r2SCAN run on Al2TeO6 [P42/mnm] finished: Fröhlich coupling α of the electrons = 1.49, binding of the electrons' large polaron = 142.2 meV, mass of the electrons' large polaron = 0.616 mₑ, Fröhlich coupling α of the holes = 2.53, binding of the holes' large polaron = 246.3 meV, mass of the holes' large polaron = 2.281 mₑ